Simulation summary

Formula & Case & Theory & Remark & Result \\
\hline
the gas-phase ligand exchange IrF6 + Zn(C2H5)2 → Ir(C2H5)F5 + Zn(C2H5)F & - & PW6B95-D3(BJ) on a saddle from the learned potential OrbMol-v2 & not checked against measurements; DFT didn't confirm this saddle; strong spin-orbit coupling is left out & transition-state electronic energy relative to the separated reactants (quartet path, step 1 of 2) -174.6 kJ/mol \\
gas-phase reaction SiCl(CH3)3 + Si(OCH3)(OSiH3)3 → Si(CH3)3(OSi(OSiH3)3) + CH3Cl & second reactant: a molecular model of a methoxy group; surface modeled: silica & PW6B95-D3(BJ) on a saddle from the learned potential OrbMol-v2 & not checked against measurements; DFT didn't confirm this saddle & electronic energy of the transition state for step 1 of 2 on the singlet pathway relative to the separated reactants 104.4 kJ mol⁻¹ \\